Simulation summary

Compound; Space group; Case; Functional; Result
Mo2 Nb1 Si4 Zr1; Pmmm, #47; using the ZrNbTi₂Si₄ cell parameters; DFT (PBEsol); "mean nearest-neighbour distance 2.614 angstrom; average distance from the Mo site to its 12 nearest neighbors 2.806 angstrom"
As1 Fe2 I1 Zr2; R3m, #160; under +2.4% shear between [11̄00] and [0001]; DFT (PBE); "mean nearest-neighbour distance 2.526 angstrom; minimum first-shell coordination distance d_min of As 2.565 angstrom; first-shell As bond distance (max.) 2.932 angstrom"
Nb2 Pd3 Se8; Pbam, #55; (010) plane strained biaxially by -3.6%, remaining dimensions unchanged; DFT (PBE); "mean nearest-neighbour distance 2.488 angstrom; minimum first-shell coordination distance d_min of Se 2.453 angstrom; first-shell Se bond distance (max.) 2.623 angstrom"
C6 Nb5; P6₃/mcm, #193; using the Nb₅N₆ cell parameters; DFT (PBE); "mean nearest-neighbour distance 2.163 angstrom; average distance from the C site to its 5 nearest neighbors 2.172 angstrom"
In3AlO6; Cm; on the lattice of Ga3AlO6; DFT (PBEsol); "mean nearest-neighbour distance 1.930 angstrom; average distance from the In site to its first coordination shell 2.068 angstrom"
Mo1 Se4 W1; -; 2D slab, under an in-plane biaxial strain of -2.4%; DFT (PBEsol); "mean nearest-neighbour distance 2.505 angstrom; thickness d from the bottommost to the topmost atom 3.398 angstrom; minimum first-shell coordination distance d_min of Mo 2.503 angstrom; first-shell Mo bond distance (max.) 2.506 angstrom"
BiOBr; Pnma; +2.25% biaxial strain in the (001) plane, other dimensions held; r2SCAN meta-GGA; "mean nearest-neighbour distance 2.449 angstrom; minimum first-shell coordination distance d_min of Bi 2.142 angstrom; first-shell Bi bond distance (max.) 2.272 angstrom"
Bi2 Te3; -; 2D slab, under an in-plane biaxial strain of -1%; DFT (PBEsol); "mean nearest-neighbour distance 3.072 angstrom; thickness d from the bottommost to the topmost atom 7.587 angstrom; minimum first-shell coordination distance d_min of Te 3.034 angstrom; first-shell Te bond distance (max.) 3.222 angstrom"
Al1 Co1 Ir1 Ti1; P4mm, #99; using the TiCoNiAl cell parameters; DFT (PBE); "mean nearest-neighbour distance 2.518 angstrom; average distance from the Ir site to its 14 nearest neighbors 2.752 angstrom"
Ga4 Na9; Cmcm, #63; using the Na₉Sn₄ cell parameters; r2SCAN meta-GGA; "mean nearest-neighbour distance 2.983 angstrom; average distance from the Ga site to its first coordination shell 3.109 angstrom"
Hf3 N8 Si3; Pm, #6; using the Ge₃Si₃N₈ cell parameters; DFT (PBE); "mean nearest-neighbour distance 1.778 angstrom; average distance from the Hf site to its 4 nearest neighbors 2.001 angstrom"
Cu5 Ni3 Pt2; C2/m, #12; +3% uniaxial deformation along [100], cell otherwise fixed; DFT (PBE); "mean nearest-neighbour distance 2.574 angstrom; minimum first-shell coordination distance d_min of Ni 2.570 angstrom; first-shell Ni bond distance (max.) 2.672 angstrom"
N7 Nb1 Ti4 Zr2; R3̄m, #166; (0001) plane strained biaxially by +1.5%, remaining dimensions unchanged; DFT (PBE); "mean nearest-neighbour distance 2.201 angstrom; minimum first-shell coordination distance d_min of Zr 2.263 angstrom; first-shell Zr bond distance (max.) 2.272 angstrom"
GaAl3As4; Amm2; +2.4% biaxial strain in the (100) plane, other dimensions held; DFT (PBEsol); "mean nearest-neighbour distance 2.488 angstrom; minimum first-shell coordination distance d_min of As 2.487 angstrom; first-shell As bond distance (max.) 2.510 angstrom"
Co3Ni2Si10; R-3m; -3% uniaxial strain along [1-100], other dimensions held; r2SCAN meta-GGA; "mean nearest-neighbour distance 2.253 angstrom; minimum first-shell coordination distance d_min of Co 2.229 angstrom; first-shell Co bond distance (max.) 2.314 angstrom"
Nb1 S8 V1 W2; Pmm2, #25; (010) plane strained biaxially by +1.6%, remaining dimensions unchanged; PBE+D3(BJ); "mean nearest-neighbour distance 2.406 angstrom; minimum first-shell coordination distance d_min of S 2.376 angstrom; first-shell S bond distance (max.) 2.451 angstrom"
Nb1 O6 Sr2 Ti1; I4/m, #87; (001) plane strained biaxially by +3%, remaining dimensions unchanged; DFT (PBEsol); "mean nearest-neighbour distance 2.164 angstrom; minimum first-shell coordination distance d_min of Ti 1.973 angstrom; first-shell Ti bond distance (max.) 2.030 angstrom"
Ag3 Al4 Ti7; P4mm, #99; using the Ti₇Cu₃Al₄ cell parameters; DFT (PBE); "mean nearest-neighbour distance 2.758 angstrom; average distance from the Ag site to its 12 nearest neighbors 2.825 angstrom"
Y2Sc2Al3N7; R-3m; +5.4% shear strain between [1-100] and [0001]; DFT (PBE); "mean nearest-neighbour distance 2.173 angstrom; minimum first-shell coordination distance d_min of Y 2.320 angstrom; first-shell Y bond distance (max.) 2.397 angstrom"
Se1 Sr1; Fm3̄m, #225; using the SrTe cell parameters; DFT (PBEsol); "mean nearest-neighbour distance 3.308 angstrom; average distance from the Se site to its 6 nearest neighbors 3.308 angstrom"
HfCoIr2Si4; Pm; +3% biaxial strain in the (001) plane, other dimensions held; DFT (PBEsol); "mean nearest-neighbour distance 2.386 angstrom; minimum first-shell coordination distance d_min of Co 2.256 angstrom; first-shell Co bond distance (max.) 2.385 angstrom"
S1 Ta2 Te3; -; 2D slab, using the Mo₂Te₃S cell parameters; DFT (PBEsol); "mean nearest-neighbour distance 2.585 angstrom; thickness d from the bottommost to the topmost atom 3.978 angstrom; average distance from the Ta site to its 6 nearest neighbors 2.692 angstrom"
Ir1 Nb1 Pt1 Ta5; Pmm2, #25; using the NbMo₅IrPt cell parameters; r2SCAN meta-GGA; "mean nearest-neighbour distance 2.571 angstrom; average distance from the Ta site to its 14 nearest neighbors 2.913 angstrom"
Cu3 La2 O6 Y1; C2/m, #12; using the YIn₂Cu₃O₆ cell parameters; DFT (PBEsol); "mean nearest-neighbour distance 1.874 angstrom; average distance from the La site to its 6 nearest neighbors 2.295 angstrom"
Hf3 O8 W1; Cmmm, #65; using the WTi₃O₈ cell parameters; DFT (PBEsol); "mean nearest-neighbour distance 1.944 angstrom; average distance from the Hf site to its 6 nearest neighbors 1.991 angstrom"
Cs2 O8 Rb1 Ta1; I4̄2m, #121; (001) plane strained biaxially by +3%, remaining dimensions unchanged; DFT-LDA; "mean nearest-neighbour distance 1.866 angstrom; minimum first-shell coordination distance d_min of Cs 2.952 angstrom; first-shell Cs bond distance (max.) 3.410 angstrom"
Nd1 Te2 Tl1; R3̄m, #166; using the CsNdTe₂ cell parameters; DFT (PBEsol); "mean nearest-neighbour distance 3.333 angstrom; average distance from the Tl site to its 6 nearest neighbors 3.694 angstrom"
Hf1 S3 Se3 Zr2; P3m1, #156; -4.5% uniaxial deformation along [112̄0], cell otherwise fixed; r2SCAN+D3(BJ); "mean nearest-neighbour distance 2.567 angstrom; minimum first-shell coordination distance d_min of Zr 2.532 angstrom; first-shell Zr bond distance (max.) 2.698 angstrom"
ZrS2; -; sheet, +0.75% biaxial strain in its plane; r2SCAN meta-GGA; "mean nearest-neighbour distance 2.576 angstrom; thickness d from the bottommost to the topmost atom 2.847 angstrom; minimum first-shell coordination distance d_min of Zr 2.576 angstrom; first-shell Zr bond distance (max.) 2.576 angstrom"
Zr6FeTe2; P-62m; +3% biaxial strain in the (0001) plane, other dimensions held; DFT (PBE); "mean nearest-neighbour distance 2.862 angstrom; minimum first-shell coordination distance d_min of Fe 2.626 angstrom; first-shell Fe bond distance (max.) 2.626 angstrom"
Ge1 O4 Si1; Cmmm, #65; (100) plane strained biaxially by +1%, remaining dimensions unchanged; DFT (PBE); "mean nearest-neighbour distance 1.833 angstrom; minimum first-shell coordination distance d_min of O 1.824 angstrom; first-shell O bond distance (max.) 1.979 angstrom"
Pt2 Si3; P6₃/mmc, #194; +2% uniaxial deformation along [11̄00], cell otherwise fixed; DFT (PBE); "mean nearest-neighbour distance 2.492 angstrom; minimum first-shell coordination distance d_min of Pt 2.448 angstrom; first-shell Pt bond distance (max.) 2.741 angstrom"